Crystal, Symmetry, Theory, θD from elastic constants [K]
HfIr2Ga, Fmmm, r2SCAN, 323.7
Ni3Ag6Sb2, C2/m, PET-OMat-S (machine-learned potential), 176.5
CaPtAl3, Fmm2, HSE06, 314.7
Cu2SiSe3, Imm2, PBEsol, 290.1
Ge3Si2C, I-4m2, PBEsol, 478.8
TiTaMo3, Fmm2, PBEsol, 364.7
Zr3Au2Zn4, C2/m, PBEsol, 305.5
Ag2TeI4, I4/m, PBEsol, 112.5
TiNb2Ge6, C222, r2SCAN, 502.4
CuAgZnSnS4, I-4, r2SCAN, 271.6
Nb6TeS, Pm-3, r2SCAN, 397.7
LuTi2Ir2, Fmmm, PBEsol, 224.6
Sr2SnTe3, C2/c, PET-MAD-S 1.6 (machine-learned potential), 203.8
Mg3Zn2, Immm, LDA, 362.7
CaLaZn, I4mm, PBEsol, 229.6
Ti2V2Si2C, Cm, MACE-MPA-0 (machine-learned potential), 515.5
Ca2SiTeSe3, Amm2, PET-OMat-S (machine-learned potential), 246.9
Y4BS3, Cmmm, r2SCAN, 445.2
HfVO4, Pmc21, PET-OMat-S (machine-learned potential), 296.7
AlGe2Sb, I-42d, PBEsol, 296.5
ScRhPt2, C2/m, PBEsol, 380.2
Cd4LaGd3Pd8, Pm-3m, MACE-MPA-0 (machine-learned potential), 165.3
Nb2WRuO8, Cmmm, PBEsol, 568.9
Cs2AlH3F2, Amm2, HSE06, 240.8
potassium trifluorostannate(II) (KSnF3), R-3, PBEsol, 180.6
Y3AsSb2, Fmmm, HSE06, 300.2
MgIn2S2Te2, C2, PET-OMat-S (machine-learned potential), 190.2
MoRh2Zn, P4/mmm, LDA, 464.6
AgInTeSe, I212121, PBEsol, 166.3
Sr2Pd6Ga, C2/m, PET-OMAD-S (machine-learned potential), 255.9
SrNi4P2, Cmmm, PBEsol, 339.5
Na2MgSnSe4, I-4, r2SCAN, 155.4